Cd6Se4TeS (space group C222, orthorhombic) / LDA (remark: doubtful: it includes the strain energy of another functional's geometry) / ΔE_mix vs. I-4m2 Cd3Se2Te and I-4m2 Cd3Se2S 1.649 meV atom⁻¹